Computed values

crystal & symmetry & method & volume [Å^3/atom] \\
\hline
triclinic CuMn₃Cr₂P₆O₂₄ & P1, triclinic & r2SCAN+U & 11.6 \\